MoSeTe5V2 [Cm] by rVV10 → E_f -0.25 eV/atom
S3Se3SnZr2 [P3m1] by LAK → computed VBM–CBM gap 0.65 eV
SrGd2NiO5 [Immm] by rigid-ion Morse (force field) → Voigt–Reuss–Hill shear modulus 48.79 GPa, aggregate Young's modulus Y (VRH) 127.1 GPa, Poisson's ratio ν_H in the Hill approximation 0.303, polycrystalline longitudinal elastic wave velocity v_l 4.935 km s⁻¹, polycrystalline transverse sound velocity 2.625 km s⁻¹, Debye temperature from elastic wave velocities 361.5 K
BrCl5Cs2Ge [I4mm] by PBEsol → Voigt–Reuss–Hill shear modulus 6.41 GPa, aggregate Young's modulus Y (VRH) 16.27 GPa, elastic modulus C11 21.71 GPa, elastic modulus C12 5.74 GPa, elastic modulus C13 8.44 GPa
B20 PtAl [P213] by PET-MAD-S 1.6 (machine-learned potential) → average volume per atom 14.5 Å^3/atom
ordered Cd0.5Zn0.5Te [R3m], -1% biaxial strain in the (0001) plane by optB88-vdW → lowest q = 0 optical phonon frequency ν_opt (minus sign if imaginary) 25.68 cm^-1
Fe2Ge2Yb [I4/mmm], no spin by r2SCAN+rVV10 → density of electronic states g(E) within roughly 0.4 eV on either side of the Fermi level 2.859 states/eV per atom, total energy with respect to the ferromagnetically initialised solution 506.5 meV per Fe atom
Lu6In2O [Fm-3m], +2% biaxial strain in the (001) plane by PBEsol → average volume per atom 22.9 Å^3/atom